{"formula": "monoclinic PS2", "sg": "#12", "case": "in the unit cell of AsS2", "xc": "rev-vdW-DF2", "calculated direct gap Eg,dir [eV]": 1.326}